Simulation summary

barium strontium zirconium oxide (BaSrZr2O6) [Imm2, No. 44]; PBEsol (remark: doubtful); E_form -3.4 eV atom⁻¹
Si3GeO8 [P3]; WC (remark: doubtful: it includes the strain energy of another functional's geometry); E_form -2.5 eV atom⁻¹
zirconium germanate (ZrGeO4) [I4_1/a, No. 88]; r²SCAN (remark: doubtful: it includes the strain energy of another functional's geometry); E_form -2.8 eV atom⁻¹
indium gallium arsenide (In3Ga2As5) [Imm2, No. 44]; PBEsol; E_form -0.2 eV atom⁻¹
BiSbAsPO10 [P1]; PBE; E_form -1.3 eV atom⁻¹
In5As4Sb [R3m, No. 160]; PBE; E_form -0.2 eV atom⁻¹
magnesium zinc cadmium oxide (MgZn2CdO4) [Pm, No. 6]; r²SCAN; E_form -1.8 eV atom⁻¹
Mg2Zn2H5F3 [Cm, No. 8]; RPBE (remark: doubtful: it includes the strain energy of another functional's geometry); E_form -1.0 eV atom⁻¹